Ca2TiIr3 (space group P63/mmc), neutral Ti vacancy, 36-atom cell, from the pure elements / GGA-PBEsol / formation energy: 3.36 eV
TaNbMo6 (space group P4/mmm), W substituting for Nb, 1 in 4 / vdW-DF-cx (remark: doubtful: it includes the strain energy of another functional's geometry) / substitution energy E_sub: 0.21 eV
Pd5Zn6 (space group C2/m, No. 12), (110)-oriented surface, 10.5 Å film / SOGGA (remark: doubtful: it includes the strain energy of another functional's geometry) / surface energy σ: 1.48 J/m^2
Na2CuN (space group P4/mmm, No. 123) / r²SCAN (remark: doubtful: the cell and its end members may not have kept one structure) / alloy formation enthalpy from the Pm-3m parent compounds Cu3N and Na3N: -222.4 meV per atom
MgZrSb, (100)-oriented film, about 11 Å thick (on the ordered crystal's own axes), with Cd for the outermost Mg / vdW-DF3-opt2 / E_vac − E_F: 4.29 eV
Zr2VAl3 (space group R-3m) / GGA-PBEsol / N(E) within ~0.4 eV of E_F: 0.901 states/eV per atom
Zr3Au2In (space group P4/mmm, No. 123), (110)-oriented surface, 8.7 Å film / r²SCAN / N(E) within ~0.2 eV of E_F: 1.006 states/eV per atom
BaIn2Te4 (space group I422, No. 97), (100)-oriented surface, 4.2 Å film / HISS / calculated minimum direct band gap: 2.744 eV
MgScPdNi (space group F-43m), neutral Ni vacancy, 32-atom cell, from the pure elements / MACE-MPA-0 (machine-learned potential) / formation energy: 0.77 eV
SrCa2Mg9 (space group R-3m, No. 166), neutral strontium antisite on the magnesium site (site 2 of 3), 48-atom cell, from the pure elements / SG4 (remark: doubtful: it includes the strain energy of another functional's geometry) / formation energy: 0.64 eV
Ti2Mo4Si5 (space group C2/c), As substituting for Si (next to 6 Mo, 3 Si and 1 Ti), 1 in 20 / r²SCAN / cell length a: 9.223 Å / unit-cell edge length b: 16.38 Å / unit-cell parameter c: 5.042 Å / average distance from the dopant site to its 10 nearest neighbors: 2.683 Å / relative change in volume per atom: 0.356 %
CaYPd4Al2 (space group P-6m2, No. 187), (11-20)-oriented surface, 6.5 Å film / mBEEF (remark: doubtful: it includes the strain energy of another functional's geometry) / surface energy σ: 1.24 J/m^2